Simulation summary

Within rVV10, a sheet of V3NbTe8 (space group R-3m, No. 166) (2 layers thick) is found to have a cleavage energy of 0.35 J/m².

Within r²SCAN+D3(BJ), a sheet of SbVS4 (space group P2/m, No. 10) (3 layers thick) is found to have a cleavage energy of 0.34 J/m².

A sheet of La2GeI2 (space group P-3m1, No. 164) (3 layers thick) was studied in r²SCAN+rVV10, where its cleavage energy equals 0.20 J/m².

A sheet of SrO4Cl2 (space group Ccce, No. 68) (2 layers thick) was studied in PBEsol+D3, where its cleavage energy equals 0.37 J/m².

A sheet of PH4Br (space group P4/nmm, No. 129) (2 layers thick) was studied in MACE-MPA-0+D3(BJ) (machine-learned potential), where its cleavage energy equals 0.99 J/m².

Within r²SCAN+rVV10, a sheet of Ag2HfCl6 (space group P-31m) (3 layers) is found to have a cleavage energy of 0.20 J/m².

A sheet of CrSCl (space group P3m1, No. 156) (2 layers thick) was studied in rVV10, where its cleavage energy equals 0.37 J/m².

Within rVV10, a sheet of SnVS4 (space group P2/c, No. 13) (2 layers thick) is found to have a cleavage energy of 0.38 J/m².

A sheet of SnHf4S10 (space group C2/m, No. 12) (1 layer thick) was studied in HSE06+D3, where its cleavage energy equals 0.23 J/m².

A sheet of CdClI (space group P21/m, No. 11) (1 layer thick) was studied in rVV10, where its cleavage energy equals 0.22 J/m².

Within rVV10, a sheet of Ga2SeS (space group Cm, No. 8) (2 layers thick) is found to have a cleavage energy of 0.32 J/m².

A sheet of Nb2TiSnS8 (space group C2, No. 5) (2 layers thick) was studied in rVV10, where its cleavage energy equals 0.39 J/m².